Simulation summary

Compound & Space group & Functional & Calculated energy gap [eV] \\
\hline
SrLa$_{3}$VO$_{8}$ & #63 & r2SCAN & 2.93 \\
C2H9AgN2O2 & P21/c, no. 14 & r2SCAN+rVV10 & 3.39 \\